Calculated properties

Bi₂In₂Ca (P6₃/mmc), substitutional Mg impurity at the Ca site, 1 in 6 by DFT-r2SCAN (remark: doubtful: it includes the strain energy of another functional's geometry) -> substitution energy E_sub 1.93 eV
HgZnSn2Sb4 (I-4), Al substituting for Sn (site 2 of 2), 1 in 8 by DFT-HSE06 -> substitution energy E_sub -0.10 eV
Ti₄HfTe₁₀ (P3̄m1), substitutional S impurity at the Te site (site 5 of 5), 1 in 30 by PET-OMat-S (machine-learned potential) (remark: doubtful: it includes the strain energy of another functional's geometry) -> substitution energy E_sub -0.82 eV
Ni₄Pt₃Ge₄ (P3m1), substitutional Pd impurity at the Pt site (14-fold site), 1 in 9 by DFT-HSE06 (remark: doubtful: it includes the strain energy of another functional's geometry) -> substitution energy E_sub -0.12 eV
Ta₂Zn₃O₈ (C2/c), substitutional Co impurity at the Ta site, 1 in 4 by DFT-PBEsol -> substitution energy E_sub 8.44 eV
2H-NbSe2 (P63/mmc), Te substituting for Nb, 1 in 8 by rVV10 -> substitution energy E_sub 3.64 eV
WTaZr₃C₅ (R3m), substitutional Hf impurity at the Zr site (site 3 of 3), 1 in 12 by DFT-PBEsol (remark: doubtful: the result may have an error that comes from the set-up or the analysis) -> substitution energy E_sub -0.38 eV
SbGaS2Te (Cc), Bi substituting for Te, 1 in 6 by WC (remark: doubtful: it includes the strain energy of another functional's geometry) -> substitution energy E_sub 0.74 eV